Computed values

When indium selenoiodide [P3m1] is calculated with r2SCAN, averaged at 300 K, the avg. mh* is 1.80 m_0.
We ran PBEsol, with HSE06's band energies on NaLiO2 [P63/mmc] (carriers: electrons) and found that its best-axis electron mobility from a full-matrix-element calculation is 66 cm²/(V s), its μe ⊥ c (tetragonal, trigonal or hexagonal) is 37 cm²/(V s), its electron mobility μn parallel to c (tetragonal, trigonal or hexagonal symmetry) is 66 cm²/(V s), its electron mobility weighted by the density-of-states effective mass to the power 3/2 is 24 cm²/(V s), its electron momentum relaxation time is 16 fs and its acoustic-phonon resistivity fraction ρac/ρ_tot for electrons is 0.0 %.
We ran r²SCAN on RhThH6 [R-3m] and found that its heat of formation is -0.4 eV/atom.
When barium hexafluoroplatinate [R-3] (temperature: 300) is calculated with Boltzmann equation in r2SCAN, the lattice thermal conductivity (κxx + κyy + κzz)/3 at 300 K (r2SCAN, BTE) is 2.66 W/(m·K).